First-principles data

Formula  Space group  Method  Result
EuRu$_{2}$P$_{2}$  I4/mmm, #139  r2SCAN  ρ 7.93 g/cm^3; cohesive energy of the solid 5.38 eV/atom; electronic DOS g(E$_{F}$) 0.43 per eV per atom
YbPtSi  Pnma  r2SCAN  ρ 12.04 g/cm^3; decomposition energy (negative if stable) -62 meV atom⁻¹; cohesive energy of the solid 5.28 eV/atom; electronic DOS g(E$_{F}$) 0.94 per eV per atom
langbeinite-type K$_{2}$Mg$_{2}$Be$_{3}$F$_{12}$  -  r2SCAN  ρ 2.66 g/cm^3; decomposition energy (negative if stable) 1 meV atom⁻¹; cohesive energy of the solid 4.97 eV/atom
RbPd2P2  P4/mmm  r2SCAN  ρ 5.26 g/cm^3; decomposition energy (negative if stable) 96 meV atom⁻¹; cohesive energy of the solid 3.63 eV/atom; electronic DOS g(E$_{F}$) 0.67 per eV per atom